Crystal & Symmetry & Case & Functional & Remark & Result \\
\hline
monoclinic hafnium(IV) oxide & - & complex formed by a Si substitutional on Hf and a Zr substitutional on Hf, charge +1, spin 1/2, about C1 symmetry, nucleus: Si with 5 O at 1.70 to 1.89 Å, part of the defect, 2.76 Å from the atom with the most spin & HSE06 & the isotropic part lacks core polarization & ²⁹Si HFC A_xx (principal value of smallest magnitude) 15.1 MHz; ²⁹Si A-tensor principal component of second-largest magnitude 16.4 MHz; largest-magnitude principal value of the ²⁹Si hyperfine tensor 16.8 MHz \\
hydroxylated bixbyite Y2O3(111) slab carrying 3.1 bridge-bonded OH per nm² & - & band of the symmetric Si-C stretch of CH3 bonded to Si (one mode per cell) at the reacting site after the step O-H* + SiMe3(NMe2) → O-SiMe3* + HNMe2, 1.9 nm² cell & PBEsol & such values missed their lab check in r2SCAN+rVV10; the product may have lower forms & harmonic vibrational wavenumber ν̃ 595 cm⁻¹ \\
elemental silicon-I & - & complex formed by Pt at a substitutional site and Te at a substitutional site, in its lowest form at each charge & r²SCAN & - & (2+/+) defect level above the top of the valence band 0.10 eV; pressure coefficient of ε(+2/+1) − E_V -1 meV/GPa; pressure coefficient of the energy separation from the (+2/+1) level up to the CBM -17 meV/GPa \\
VSi2 & P6222 & free-standing 0.61 nm diameter [0001] nanowire, 15 atoms per repeat, as V5Si10 & r²SCAN & partly reconstructed from the ideal cut; magnetic here, unlike the bulk, perhaps spuriously; functionals differ widely on its moments; its moments gain little, and may vanish with more k-points & largest local magnetic moment on any atom 1.07 μ_B; lowest site magnetic moment (largest moment taken as positive) -0.64 μ_B; net magnetic moment per 15-atom cell (sum of atomic moments) 0.31 μ_B \\